First-principles data

When the hydrogen–hydrogen complex (H_i–H_i) in θ-Al2O3 in C2/m (charge -1, spin 1/2, about C1 symmetry, nucleus: O with 3 Al at 1.77 to 1.88 Å, 2.26 Å from the atom with the most spin) is calculated with hybrid DFT (HSE06) (remark: this charge is never the stable one), the smallest-magnitude principal value of the ¹⁷O hyperfine tensor is -29.7 MHz, the intermediate-magnitude principal value of the ¹⁷O hyperfine tensor is -29.8 MHz, the largest-magnitude principal value of the ¹⁷O hyperfine tensor is -49.4 MHz and the core correction A_1c to the ¹⁷O Fermi-contact hyperfine coupling is 4.61 MHz. We ran hybrid DFT (HSE06) on the lutetium–titanium complex (Lu_Hf–Ti_Hf) in baddeleyite-type HfO2 (charge 0, spin 1/2, about C1 symmetry, nucleus: O with 3 Hf at 2.04 to 2.15 Å, 2.74 Å from the atom with the most spin) and found that its smallest-magnitude principal value of the ¹⁷O hyperfine tensor is -0.01 MHz, its intermediate-magnitude principal value of the ¹⁷O hyperfine tensor is 0.17 MHz, its largest-magnitude principal value of the ¹⁷O hyperfine tensor is -18.8 MHz and its core correction A_1c to the ¹⁷O Fermi-contact hyperfine coupling is 5.18 MHz.